First-principles data

At the r2SCAN level, NaRbN4 in I41/amd shows a ρλ figure of merit along the worst transport axis of 100 ×10⁻¹⁶ Ω m² and a current spin polarisation P of 4 %.

At the r2SCAN level, CdLiSbF6 in P312 shows a density-of-states mass of conduction electrons of 0.76 mₑ, an effective density of states in the conduction band at room temperature of 1.7e+19 cm⁻³, a CB1–CB2 separation of 1.71 eV, a hole effective mass m_h* of 1.4 mₑ, a valence-band density-of-states effective mass of 2.1 mₑ and a valence-band effective DOS at room temperature of 7.9e+19 cm⁻³.